Q: What does r2SCAN+rVV10 give for the reaction O-H* + Ni(iPr-amd)2 → O-Ni(iPr-amd)* + HiPr-amd (first ligand exchange; iPr-amd = N,N'-diisopropylacetamidinato) on hydroxylated m-HfO₂(-111) with 2.3 terminal and 2.3 bridging OH groups per nm² (1.31 nm² surface cell)?
A: The Ni-O bond length of the newly formed bond in the product is 1.93 Å.